Al2Ir(10-10) slab (P-62m), thickness t = 6.1 Å by DFT-HSE06 => computed bandgap energy 0.00 eV
Hg2CdS3(100) slab (Cmc2_1), thickness t = 6.2 Å by DFT-PBEsol => computed bandgap energy 1.75 eV
Ga3Hf (Fmmm) by HSEsol => computed bandgap energy 0.00 eV
Cu2AgRu(11-20) slab (P3m1), thickness t = 8.0 Å by DFT-PBEsol => computed bandgap energy 0.00 eV